DFT results

r2SCAN predicts that AgMoO2(AsO4) [No. 19] has a principal component of the electric field gradient at the silver site of -5.93 ×10²¹ V/m², an EFG asymmetry (Ag) of 0.40, a principal component of the electric field gradient at the molybdenum site of -7.48 ×10²¹ V/m², an EFG asymmetry (Mo) of 0.70, a magnitude of the Mo quadrupole coupling constant of 3.98 MHz and a highest nuclear quadrupole resonance frequency of molybdenum of 1.11 MHz.

r²SCAN+U predicts that Cs2TlPu3O12 [No. 12] has a principal component of the electric field gradient at the cesium site of -7.58 ×10²¹ V/m², an EFG asymmetry (Cs) of 0.00, a magnitude of the Cs quadrupole coupling constant of 0.629 MHz, a highest nuclear quadrupole resonance frequency of cesium of 0.135 MHz, a principal component of the electric field gradient at the thallium site of -69.3 ×10²¹ V/m² and an EFG asymmetry (Tl) of 0.35.